BN (boron nitride) (F-43m), germanium at the boron position
functional: r2SCAN
Bader charge on Ge for defect charge state q = +1: 2.19 e